Calculations on Nb2PtTe6 in #12 with r2SCAN yield a near-Fermi-level density of states (DOS, window half-width ≈ 0.4 eV) of 0.271 states/eV per atom.

Calculations on the Co_{Cu} defect (12-fold site) in Al6Cu7 in #166 (substitution level 1/28) with SOGGA yield a near-Fermi-level density of states (DOS, window half-width ≈ 0.4 eV) of 0.318 states/eV per atom.

Calculations on the N_{i}[0] defect in AlPd5Sc2 in #55 (32-atom simulation cell) with HSEsol yield a near-Fermi-level density of states (DOS, window half-width ≈ 0.4 eV) of 0.299 states/eV per atom.

Calculations on the Va_{C}[0] defect in VZr2CN2 in #156 (24-atom simulation cell) with PBEsol yield a near-Fermi-level density of states (DOS, window half-width ≈ 0.4 eV) of 0.405 states/eV per atom, a total magnetic moment per cell of 0.000 μ_B and a max. atomic spin moment ms of 0.001 μ_B.

With HSE06, we obtain for the Vac_{O}[0] defect in Zr6NO in #163 (32-atom simulation cell) a near-Fermi-level density of states (DOS, window half-width ≈ 0.4 eV) of 0.472 states/eV per atom.

Calculations on the Y_{La} defect in Ga2La in #65 (25% Y doping, -2.4% biaxial strain in the (11-20) plane) with PBEsol yield a near-Fermi-level density of states (DOS, window half-width ≈ 0.4 eV) of 0.554 states/eV per atom.

With r2SCAN, we obtain for the C_{P} defect in Y8As4P3S in #166 (substitution level 1/6) a near-Fermi-level density of states (DOS, window half-width ≈ 0.4 eV) of 0.116 states/eV per atom.

With PBEsol, we obtain for the Sr_{Bi}[0] defect (4-fold site) in Bi2Pd2Sr in #2 (30-atom simulation cell) a near-Fermi-level density of states (DOS, window half-width ≈ 0.4 eV) of 0.462 states/eV per atom.